compound & space group & system & method & total spin population on the Al atoms [electrons] & total spin population on the Cr atoms [electrons] & total spin population on the O atoms [electrons] \\
\hline
α-aluminum(III) oxide & #167 & substitutional Cr impurity at the Al site (Cr_Al), spin-3/2 center with charge 0 and roughly C3 symmetry & DD-PBE0 on HSE06 geometries & 0.02 & 2.83 & 0.14 \\